Calculated properties

Compound, Space group, Functional, Result
Cd1 Pb1 Se1 Te1, R3m, rev-vdW-DF2, V/N 29.4 Å³/atom
ordered Al0.75In0.25N, P-43m, DFT (PBEsol), calculated density 4.512 g/cc; mean nearest-neighbour distance 1.939 Å; a-axis lattice constant 4.525 Å; average distance between In and its 4 nearest neighbours 2.110 Å; average distance between Al and its 4 nearest neighbours 1.914 Å